CN⁺ formation from an isolated C₂N₂ molecule (e⁻ + C₂N₂ → CN + CN⁺ + 2e⁻), parent molecule: cyanogen / PBE0-D3(BJ)//ωB97X-D3(BJ) / thermodynamic threshold (T = 0 K): 20.15 eV
CH3OH adsorbed on Mo/N-terminated β-Mo2N(001) / optB88-vdW//rev-vdW-DF2 (remark: the same calculation in rev-vdW-DF2 missed its lab check) / adsorption energy ΔE_ads (exothermic negative): -1.02 eV / formation energy referenced to gas-phase CH₄, H₂O and H₂: 0.13 eV
a-InGaZnO₄ functionalized with OH at 6.9 groups/nm², F atom (bonded to In of the surface; F-surface In 2.09 Å) of reacted ClF3 (split into ClF2O (with O from the slab, on In) and F (on In)), adsorption density 0.86 nm⁻² / PBEsol ΔSCF on r²SCAN+rVV10 geometries (remark: not checked against measurements; one small patch, and a learned potential made the glass; the surface is metastable, as it has a lower form; other products may be lower) / ΔBE(F 1s) relative to the site-averaged value for F bonded to Cl in gas-phase ClF₃: -5.41 eV
diamond cubic silicon (Fd3̄m), In–Al complex (In_Si–Al_Si), charge -1, spin 1/2, about C3v symmetry, nucleus: Si with 3 Si at 2.34 to 2.35 Å and 1 Al at 2.39 Å, 2.39 Å from the atom with the most spin, mean of 3 alike / PBEsol on HSE06 geometries / spin-up minus spin-down electron count in the atom's Voronoi cell: 0.027 electrons
an isolated pair of neutral Be and Cd atoms, lowest electronic state found, head-on collision, by centre-of-mass energy / scalar-relativistic PBE0 (remark: not checked against measurements) / minimum approach distance at an energy of 1 eV: 2.034 Å / minimum approach distance at an energy of 3 eV: 1.741 Å / minimum approach distance at an energy of 10 eV: 1.370 Å / minimum approach distance at an energy of 30 eV: 1.065 Å / minimum approach distance at an energy of 100 eV: 0.791 Å / minimum approach distance at an energy of 300 eV: 0.568 Å
amorphous SiO₂ with 4.1 OH per 100 Å² of surface, tetraisopropoxohafnium adsorbed, simulation cell cross-section 1.45 nm² / r²SCAN+rVV10 (remark: one patch of a glass that a learned potential made; the slab has a lower form) / change in surface dipole moment per simulation cell upon adsorption (positive when its positive end faces outward): 0.70 e Å / zero-point energy (ZPE) contribution to the adsorption energy: 0.03 eV / molar entropy of adsorption (harmonic) at 250 °C and 1 bar: -257 J/(mol K)
third transition state in the aqueous cleavage of the Si-N bond of SiH(NH2)2-NHSiH3 (a cluster model of hydrogen-rich nitride or polysilazane) by OH⁻, 3 further explicit waters, etchant at 1 mol/L, associative path; at this point: Si-N breaks / B3LYP-D4/C-PCM / length of the Si–N bond to the leaving group: 2.500 Å / magnitude of the imaginary vibrational frequency: 125 cm^-1
amorphous TiO₂ with 4.1 OH per 100 Å² of surface, reaction O-H* + MoO2(acac)2 → O-MoO2(acac)* + Hacac (MoO2(acac)2 = bis(acetylacetonato)dioxomolybdenum), simulation cell cross-section 1.46 nm² / HSE06-D3(BJ)//r²SCAN+rVV10 (remark: r2SCAN+rVV10 missed its lab check on barriers; a lower path may exist; one patch of a glass that a learned potential made; the saddle may be that of another motion) / TS energy relative to separated reactants: -1.08 eV
β-Ga₂O₃ (C2/m) with 2.78% Cl occupancy of the O sublattice (N_Cl = 1.6×10²¹ cm⁻³), ordered array of neutral impurities, 3 nearest-neighbor Ga of which 1 tetrahedral, pure host's r2SCAN lattice, local symmetry Cs, spin-orbit coupling neglected / LAK on r²SCAN geometries (remark: the same calculation in HSE06 missed its lab check) / calculated Eg(charged) − Eg(neutral) for the undoped host with as many extra electrons in jellium: -0.009 eV / increase in the absorption threshold energy on adding the same number of electrons to the undoped host in jellium: 1.345 eV / optical effective mass m*_opt of the dopant-free host with as many extra electrons and a uniform neutralizing background: 0.482 m_e / unscreened ωp of the jellium-compensated pristine host at equal electron concentration: 2.13 eV
bare Ru(0001), surface Ru atom (bonded to 9 Ru, and to Cl and Al of the adsorbate; level with the adsorbate-free surface's top heavy atom) beside reacted AlMeCl2 (split into CH3AlCl (on Ru) and Cl (on Ru)), coverage 0.99 per nm² / r²SCAN on r²SCAN+rVV10 geometries (remark: other products may be lower) / ground-state QTAIM charge of Ru: 0.06 e / Bader charge on Ru in the core-hole state, including the charge of the hole: -0.22 e
amorphous Zn₂SiO₄ network, reaction Si-O + HF → Si-F + H-O of one molecule with one Si-O bond, at one 1.63 Å bond picked as typical, with the attacked Si bonded to 4 O, and the leaving O to 1 Si and 2 Zn at angles of 122° and 129° to the bond, in the product / r²SCAN+rVV10 (remark: a learned potential made the glass; other bonds change too) / atoms-in-molecules (AIM) charge on the Si undergoing attack: 3.24 e / partial charge (Bader) on the leaving O: -1.28 e / Bader charge of the fluorine from the molecule: -0.87 e / net Bader charge on the transferring H: 0.63 e
trigonal Ni₂In₃ (P3̄m1) / r2SCAN (remark: not checked against measurements) / electron-phonon coupling parameter: 0.159 / a-axis transport EPC constant: 0.174 / λtr along the c axis: 0.157 / logarithmic average phonon frequency ω_log: 14.5 meV
interstitial O in a stack of amorphous Al2O3 between TiN(001) electrodes, 2.5 Å inside the electrode from interface 1, 8.6×10¹³ per cm² / PBEsol (remark: one site in one model; the defect moves or rebonds away from this site; includes a wider rearrangement of the stack; not checked against measurements) / formation energy at the metal gate Fermi level, chemical potential from O₂ molecules: 1.17 eV
cubic magnesia (MgO) (Fm3̄m), La incorporated on the Mg sublattice (La_Mg), [defect] = 1×10²⁰ cm⁻³, q = +1, ignoring scattering from mobile carriers / r²SCAN + T-matrix and Boltzmann transport (remark: this method missed its lab check on dopants that give free carriers; the defect's scattering is probably a little low) / thermal conductivity (lattice part, 200 K): 46.7 W m⁻¹ K⁻¹ / thermal conductivity (lattice part, 400 K): 27.0 W m⁻¹ K⁻¹ / thermal conductivity (lattice part, 600 K): 18.7 W m⁻¹ K⁻¹
zinc-blende GeSi, Cr incorporated on the Si sublattice (Cr_Si), ordered host lattice, charge-neutral defect, N↑ − N↓ = 2 / r2SCAN / on-site IFC of Cr (isotropic): 10.6 eV/Å²
Ge-doped m-Hf₀.₅Zr₀.₅O₂ (P21/c), 6.25 cat% Ge, epitaxially strained to the (001) plane of the polar phase at +3% biaxial strain, in its own lowest-energy orientation, single Hf₁₅Zr₁₅Ge₂O₆₄ SQS / r²SCAN+rVV10 / mass density: 7.703 g cm⁻³ / effective polar vibrational mode frequency: 333 cm^-1